Computed values

Crystal	System	Theory	Remark	Result
amorphous 10:1:1 indium-gallium-zinc oxide	O atom (bonded to 4 In; 3.03 Å from the defect) at an O vacancy (charge +2; the missing O was bonded to 3 In; nearest metals In at 1.8 Å, In at 2.4 Å, In at 2.5 Å, In at 3.2 Å and In at 3.3 Å)	r²SCAN	such values missed their lab check; a learned potential made the glass	quadrupole coupling C_Q of ¹⁷O 1.64 MHz; field-gradient asymmetry η 0.14
HCOOH(ads) → HCOO(ads) + H(ads) on Mo(110) at a PF3 precoverage of 3.6 nm⁻²	periodic surface cell of 1.12 square nanometres	optB88-vdW//rev-vdW-DF2	the same calculation in rev-vdW-DF2 missed its lab check on clean surfaces' barriers; any barrier to entering the layer is left out	energy of the transition state relative to the gas-phase reactant -1.10 eV